{"formula": "Si(100)", "sg": "C2/m", "case": "10.4-Å-thick slab passivated with hydrogen", "xc": "DFT-PBE", "z_max − z_min of the non-H nuclei in the slab [Å]": 8.043, "minimum pair distance r_min (H atoms omitted) [Å]": 2.312}